hydrogen interstitial (H_i) in a-In-Ga-Zn-O with In:Ga:Zn = 2:1:2 | HSE06 (relaxed in HSE06) (remark: a learned potential made the glass; not checked against measurements) | standard deviation over sites of the lowest single-hop barrier (charge +1, the proton moves to another O): 0.24 eV
Cl_O in amorphous In-Zn oxide (In:Zn = 1:2) | HSE06 hybrid DFT (remark: a learned potential made the glass; not checked against measurements; a lower hop is often missed; one hop doesn't show how mobile it is) | standard deviation over sites of the lowest single-hop barrier (charge +1, Cl moves to another place): 0.74 eV
oxygen vacancy occupied by two hydrogen atoms in low-density amorphous InGaZnO₄ (4.75 g/cm³) | HSE06 hybrid DFT (remark: a learned potential made the glass; not checked against measurements) | standard deviation over sites of the lowest single-hop barrier (charge 0, H moves among the metals): 0.25 eV
V_O in a-Sn-Zn-O (Sn:Zn = 1:1) | r2SCAN meta-GGA (remark: a learned potential made the glass; not checked against measurements) | standard deviation over sites of the lowest single-hop barrier (charge +2, the vacancy moves): 0.27 eV